{"compound": "CoFeMnNi6Pd3", "space_group": "No. 6", "method": "GGA-PBEsol", "mean distance from Fe to its 12 nearest neighbours [Å]": 2.550, "mean distance from Co to its 12 nearest neighbours [Å]": 2.539}